crystal  symmetry  system  method  remark  result
bare (111)-oriented platinum surface  -  C atom (in C4H10AlO; bonded to 3 H and C; one of 2 alike) of the adsorbed product of the step AlMe2(OiPr) → AlMe(OiPr)* + Me*, at a coverage of 0.94/nm²  r2SCAN ΔSCF on r2SCAN+rVV10 geometries  not checked against measurements; the program warned about the relaxation's electronic state; the product may have lower forms  core-level C 1s binding-energy shift (relative to C bonded to 3 H and C in gaseous AlMe2(OiPr), after adding the adsorbate-free surface's work function) -0.55 eV; initial-state part of the C 1s shift (relative to C bonded to 3 H and C in gaseous AlMe2(OiPr), after adding the adsorbate-free surface's work function) 1.25 eV; final-state (screening) part of the C 1s shift (relative to C bonded to 3 H and C in gaseous AlMe2(OiPr), after adding the adsorbate-free surface's work function) -1.80 eV
vapor-phase GeH2 insertion into a bond of TaBr5 producing Ta(GeH2Br)Br4  -  -  ωB97M-V//ωB97X-D3(BJ)  this method missed its lab check on transition metals' reaction enthalpies; the bond is only partly broken in the product  enthalpy of reaction at 298 K -161.3 kJ mol⁻¹; Gibbs free energy of reaction at 100 °C and 1 bar -101.4 kJ mol⁻¹; Gibbs free energy of reaction at 200 °C and 1 bar -85.0 kJ mol⁻¹; Gibbs free energy of reaction at 300 °C and 1 bar -68.6 kJ mol⁻¹; Gibbs free energy of reaction at 400 °C and 1 bar -52.4 kJ mol⁻¹
Si0.5Ge0.5(100)-(2×1) slab with every dimer atom bonded to a single F  -  etch step (*Ge)GeF3 + HF(g) → *GeH + GeF4(g) (HF breaking the last Ge-Ge back bond; once the site has reacted with 2 F2), surface unit cell of 1.22 nm²  transition-state theory on HSE06-D3(BJ)//r2SCAN+rVV10  r2SCAN+rVV10 missed its lab check on barriers; one random arrangement of the alloy  log10 of the rate per empty site in s⁻¹ for gas-phase reactant at 1 Torr crossing the barrier at 25 °C -25.7; log10 of the rate per empty site in s⁻¹ for gas-phase reactant at 1 Torr crossing the barrier at 250 °C -13.7; log10 of the rate per empty site in s⁻¹ for gas-phase reactant at 1 Torr crossing the barrier at 600 °C -7.2; log10(k/s⁻¹) from the adsorbed state at 25 °C -21.0; log10(k/s⁻¹) from the adsorbed state at 250 °C -6.8; log10(k/s⁻¹) from the adsorbed state at 600 °C 0.7
near-interface Ge dangling bond backed by three Ge, Al2O3 on Ge(001)  -  0.6 Å into the Ge from interface 2, the lower (001) face of Ge against Al2O3, total charge 0, reaction: among the atoms of Ge• + HCl, a step that breaks O-Al, Al-Cl, O-H and Al-Cl and forms Ge-Cl, Ge-H and Al-O  r2SCAN  one path at one site in one model; a more direct path may be much lower; more than one step, with one saddle converged; not checked against measurements  relative energy of the transition state (zero: separated neutral dangling bond and HCl gas molecule) 1.47 eV
amorphous Ga-Zn oxide (Ga:Zn = 5:1)  -  Ga atom (bonded to 4 O at 1.81 to 1.85 Å) (the highest in coupling of 3 such), defect-free, quenched sample 6  HSE06 on r2SCAN geometries  such values missed their lab check; a learned potential made the glass; the sign means little, as η is near 1  NQCC C_Q for Ga-71 14.6 MHz
amorphous Ga-Zn-O with Ga:Zn = 1:2  -  Ga atom (neighbours O at 1.80, 1.86 and 1.89 Å; H at 1.61 Å; nearest metal Zn at 2.52 Å; 1.61 Å from the defect) at an O vacancy holding one H (charge +1; as H on metal; the missing O was bonded to 2 Ga and 1 Zn; nearest metals Ga at 2.1 Å, Zn at 2.3 Å, Ga at 2.4 Å, Ga at 3.0 Å and Zn at 3.2 Å)  r2SCAN  such values missed their lab check; a learned potential made the glass; includes a lasting rearrangement of the glass  NQCC C_Q for Ga-71 19.6 MHz; EFG asymmetry parameter η 0.67
ferroelectric Pca2_1 Hf0.5Zr0.5O2(001) film sandwiched between Ti-terminated TiN(111) electrodes under short-circuit conditions  -  8 cation planes thick, ordered alloy, rock-salt TiN strained to fit the film, abrupt single-domain model, polarization counted from cubic fluorite, polarized from bottom to top, with one added H atom between cation planes 7 and 8 from the bottom, one per 79 Å², neutral cell  r2SCAN+rVV10  not checked against measurements; the film became distorted at an interface  closest H–Zr separation for the added H after ionic relaxation 1.97 Å; closest H–O separation for the added H after ionic relaxation 2.18 Å; closest H–Hf separation for the added H after ionic relaxation 1.96 Å
AlH(CH3)2 on Al/Ni-terminated NiAl(110) with preadsorbed acac (2.4 nm⁻²)  -  1.64 nm² cell, acac: acetylacetonate  rev-vdW-DF2  this method missed its lab check on clean surfaces; an adsorbed state may be short-lived  adsorption energy (negative values indicate binding) -1.60 eV
interstitial C at the Σ3 (112)[1-10] symmetric tilt grain boundary in fluorite CoSi2  -  0.96 at/nm² of solute  RPBE  not checked against measurements  segregation energy relative to the equivalent site in bulk CoSi2 (negative if bound), most stable site -0.75 eV
Al0.25Ga0.75N grown pseudomorphically on GaN(0001)  -  Al atom (bonded to 3 N at 1.86 Å; 2.1 Å from the defect's centre; 0.9 Å into the Al0.25Ga0.75N from the interface at the N face (000-1) of GaN) at an N vacancy (charge +1; 1.6 Å into the Al0.25Ga0.75N from the interface at the N face (000-1) of GaN) in a stack  HSE06  one small model of the interface; the alloy is an ordered stand-in  Al IAO charge (ground state) 0.99 e
β-Ga2O3  C2/m  strontium replacing gallium, charge +2, spin 3/2, on the Ga site with 6 O at a mean 2.00 Å, about Cs symmetry, nucleus: Ga with 4 O at 1.81 to 1.87 Å, 3.89 Å from the atom with the most spin, mean of 2 alike  HSE06  a lower, rearranged state exists; a state with opposed spins is lower; the ground state is unsure; the isotropic part lacks core polarization  ⁶⁹Ga principal hyperfine coupling constant (smallest in magnitude) -18.0 MHz; intermediate-magnitude principal value of the ⁶⁹Ga hyperfine tensor -18.2 MHz; largest-magnitude principal value of the ⁶⁹Ga hyperfine tensor -19.0 MHz
wurtzite GaN  P63mc  Sc on Ga's site next to interstitial N, charge +2, Cs symmetry, local vibrational mode: the 3rd highest of 3, in a phonon gap  r2SCAN  its lab check passed, but had no case like this  harmonic wavenumber shift Δν for ¹⁵N-for-¹⁴N substitution at the defect's nitrogen atom -4.9 cm-1; harmonic mode shift Δν on ¹⁵N labelling of one ¹⁴N site 1.18 Å away from the defect N -5.3 cm-1
NbN  Fm-3m  relaxed [100] tensile loading at a fixed hydrostatic pressure of 4 GPa, with the pressurized crystal as the stress and strain reference  r2SCAN  in r2SCAN the structure is unstable, or nearly so, even before it's strained  separation of the niobium–nitrogen neighbours most extended by the load at 12.5% applied tensile strain 2.471 Å; separation of the niobium–nitrogen neighbours most extended by the load at 15% applied tensile strain 2.526 Å; separation of the niobium–nitrogen neighbours most extended by the load at 17.5% applied tensile strain 2.581 Å
O interstitial in amorphous In-Ga-Zn-O (In:Ga:Zn = 1:2:1)  -  total charge -1, r(O–Zn) = 2.00 Å, r(O–In) = 2.06 Å and 2.22 Å  r2SCAN  a learned potential made the glass  Bader charge of that O -1.09 e
(0001)-oriented β-Si3N4 with 6.0 NH2 and 6.0 NH surface species per nm²  -  band of the bend of NH bonded to two Si (the higher in wavenumber of 2 such; one mode per cell) at the reacting site before the step N-MoF5* + NH3 → N-MoF4(NH2)* + HF (earlier: MoF6 binds at N-H and loses F as HF; one surface proton had also moved), 1.5 nm² supercell  PBEsol  not checked against measurements  infrared intensity I_⊥ (per cell, field perpendicular to the surface plane) 5.8 km/mol
Ge(110):H (1 H per top Ge)  -  etch step (*Ge)(*GeH)2Ge(NH2) + HCl(g) → (*Ge)(*GeH)GeCl(NH2) + *GeH2 (HCl breaking the Ge-Ge chain bond), 1.36 nm² supercell  transition-state theory on HSE06-D3(BJ)//r2SCAN+rVV10 with a ωB97M-V cluster correction  r2SCAN+rVV10 missed its lab check on barriers; a higher saddle may lie on the way; a proton is already shared or passed in the adsorbed state  log10(k/s⁻¹) for barrier crossing from the adsorbed state at 25 °C -20.2; log10(k/s⁻¹) for barrier crossing from the adsorbed state at 250 °C -5.9; log10(k/s⁻¹) for barrier crossing from the adsorbed state at 600 °C 1.9
planar-constrained hexagonal h-AlN with 16.7% of the cations replaced by Ca and 16.7% by Hf  -  ε_xx = ε_yy = +3% referred to the wurtzite phase's (0001) plane, one SQS realization, Al32Ca8Hf8N48  r2SCAN  not checked against measurements  energy difference from the wurtzite film, E − E_film(wurtzite) 159.6 meV per formula unit
CoCl2(ad) → CoCl(ad) + Cl(ad) on Co/Si-terminated CoSi(100) precovered with 20.5 × 10¹⁴ Co atoms/cm²  -  1.17 nm² surface supercell  harmonic transition-state theory on optB88-vdW//rev-vdW-DF2  the same calculation in rev-vdW-DF2 missed its lab check on clean surfaces' barriers; it may split as it lands  base-10 logarithm of the forward reaction rate constant in s⁻¹ at 200 °C 12.0; base-10 logarithm of the forward reaction rate constant in s⁻¹ at 300 °C 12.1; base-10 logarithm of the forward reaction rate constant in s⁻¹ at 400 °C 12.2
step H2* + F* → HF* + H* on Rh(111) with a preadsorbed F coverage of 11.9 nm⁻²  -  1.01 nm² surface supercell  rev-vdW-DF2  this method missed its lab check on clean surfaces' barriers; an adsorbed state may be short-lived  E_TS − E(separately adsorbed products) 1.92 eV
bare (100) face of Si with tilted dimers in p(2×2) periodicity  -  one impact of a neutral 50 eV Ar atom, normal incidence, impact parameter 1.31 Å to Si (0.7 Å below the top) and 0.90 Å to another Si (1.4 Å below the top), slab at 0 K, at the instant of peak force on the projectile  r2SCAN molecular dynamics  the slab is thin for this impact; one trajectory, not a mean  signed depth of the projectile from the uppermost host atom (positive downward) 0.52 Å
elementary step MoF5* → MoF4* + F* on H-covered Mo(110) with 10.7 preadsorbed H atoms per nm²  -  1.12 nm² surface supercell  harmonic transition-state theory on optB88-vdW//rev-vdW-DF2  the same calculation in rev-vdW-DF2 missed its lab check on clean surfaces' barriers; an adsorbed state may be short-lived; may be too fast, as any rise to the separated fragments isn't counted  base-10 logarithm of the forward reaction rate constant in s⁻¹ at 200 °C 10.5; base-10 logarithm of the forward reaction rate constant in s⁻¹ at 300 °C 10.8; base-10 logarithm of the forward reaction rate constant in s⁻¹ at 400 °C 11.1
zinc-blende InP  F-43m  tin interstitial, in the energetically most favorable arrangement on its migration route  PBEsol  a rival form or path lies close; the same calculation in r2SCAN missed its lab check  minimum principal component of the elastic dipole tensor for q = 0 (positive = expansive) 6.4 eV; P_2 (q = 0), elastic dipole tensor eigenvalue with P_1 ≤ P_2 ≤ P_3 (positive for expansion) 14.2 eV; largest eigenvalue of the defect force-dipole tensor at charge 0 (positive when the defect expands the lattice) 21.3 eV
the reaction SiHCl3* → SiCl3* + H* on Ru/Si-terminated CsCl-type RuSi(110) precovered with 3.1 PF3 per nm²  -  0.97 nm² cell  RPBE//rev-vdW-DF2  the reactant is unbound in this method, so this means little  activation energy (E_a) relative to the adsorbed reactant state 1.15 eV
In-Ga-Zn oxide (amorphous, 10:1:1 metal atomic ratio)  -  Ga atom (neighbours O at 1.84, 1.85, 1.90 and 1.91 Å; nearest metal In at 2.96 Å), quenched structure 7, no defects  HSE06 ΔSCF on r2SCAN geometries  not checked against measurements; a learned potential made the glass  Ga 2p BE shift vs. mean Ga BE of the defect-free film 0.14 eV
the gas-phase abstraction Si(CH3)3(N(CH3)2) + Cl → Si(CH2)(CH3)2(N(CH3)2) + HCl  -  -  transition-state theory with Eckart tunneling on ωB97M-V//ωB97X-D3(BJ)  overstated, as the saddle lies below the reactants  log10(k_∞/cm³ molecule⁻¹ s⁻¹) at 100 °C -10.2; log10(k_∞/cm³ molecule⁻¹ s⁻¹) at 200 °C -10.6; log10(k_∞/cm³ molecule⁻¹ s⁻¹) at 300 °C -10.8; log10(k_∞/cm³ molecule⁻¹ s⁻¹) at 400 °C -11.0
Cu  Fm-3m  (100) cleavage through a layer of substitutional Mg on Cu sites, Γ_Mg = 3.92 nm⁻² (1 per 4 primitive 2D cells), cell charge q = 0, cleaved between atomic planes spaced by 1.79 Å  r2SCAN  -  decohesion energy without relaxation at a separation of 0.25 Å beyond the equilibrium interplanar spacing 0.226 J/m2; decohesion energy without relaxation at a separation of 0.45 Å beyond the equilibrium interplanar spacing 0.596 J/m2; decohesion energy without relaxation at a separation of 0.59 Å beyond the equilibrium interplanar spacing 0.890 J/m2; decohesion energy without relaxation at a separation of 0.65 Å beyond the equilibrium interplanar spacing 1.017 J/m2; decohesion energy without relaxation at a separation of 0.9 Å beyond the equilibrium interplanar spacing 1.523 J/m2; decohesion energy without relaxation at a separation of 1.4 Å beyond the equilibrium interplanar spacing 2.294 J/m2
amorphous In-Zn-O with In:Zn = 1:5  -  O atom (neighbours Zn at 1.94 Å (which has 4 O), Zn at 1.95 Å (3 O), Zn at 2.02 Å (4 O), Zn at 2.11 Å (4 O); 3.54 Å from the defect) at an O vacancy holding one H (charge -1; as H on metal; the missing O was bonded to 1 In and 3 Zn; nearest metals Zn at 1.9 Å, Zn at 2.0 Å, Zn at 2.1 Å, In at 2.6 Å and Zn at 3.1 Å)  r2SCAN ΔSCF  not checked against measurements; a learned potential made the glass; metals trap two of the electrons, and in HSE06 such forms are almost never as stable as charge +1; without the cell's charged background, about 0.2 eV higher per unit of positive charge  O 1s BE shift vs. mean O BE of the defect-free film -0.30 eV
zinc-blende GaP  F-43m  Cd on Ga's site next to Cd on Ga's site, charge -1, spin 1/2, about C2v symmetry, nucleus: P with 4 Ga at 2.36 to 2.37 Å, 7.72 Å from the atom with the most spin, mean of 2 alike  PBEsol on HSE06 geometries  the isotropic part lacks core polarization; in a test radical the isotropic part was over 25% off the all-electron value  ³¹P Fermi contact hyperfine constant 13.8 MHz; ³¹P dipolar HFC A_dip (A∥ = A_iso + 2A_dip) 11.6 MHz
c-In2O3  -  cobalt replacing indium, In site surrounded by 6 O atoms averaging 2.18 Å away, m_tot(q = +1) = 1 μB, m_tot(q = 0) = 2 μB, q = 0 not in its ground-state configuration  HSE06  a lower electronic state was found; such barriers missed their lab check, and real ones can be far lower  nonradiative electron capture barrier in the Marcus approximation, charge state +1 before capture 0.05 eV
reaction Ru(acac)3* → Ru(CH3C(O)CC(CH3)O)(acac)2* + H* on Al-terminated RuAl(100) precovered with 4.3 C2H5 per nm²  -  1.61 nm² cell, acac: acetylacetonate  RPBE//rev-vdW-DF2  -  transition-state energy relative to the gas-phase reactant 6.37 eV; ΔΔE_TS (covered − clean, each vs. gas phase) 4.21 eV
reaction Ir(C2H4)2(acac)* → Ir(CH3C(O)CC(CH3)O)(C2H4)2* + H* on Ir(211) precovered with 7.7 O per nm²  -  1.82 nm² cell, acac: acetylacetonate  RPBE//rev-vdW-DF2  -  transition-state energy relative to the gas-phase reactant 2.53 eV; ΔΔE_TS (covered − clean, each vs. gas phase) 2.42 eV
protonolysis reaction Ta(CH3O)2I3(g) + CH3OH(g) → Ta(CH3O)3I2(g) + HI(g)  -  -  r2SCAN-D4//ωB97X-D3(BJ)  the same calculation in ωB97M-V missed its lab check on activation energies  ΔH‡(298 K) relative to separated reactants on the singlet surface -8.0 kJ mol⁻¹